Computed values

Task: estimate the r2SCAN result for NaPt2In (#225).
Answer: volume 17 Å³/atom

Q: What does r2SCAN+rVV10 give for ClO2F (#14)?
A: The volume is 15 Å³/atom.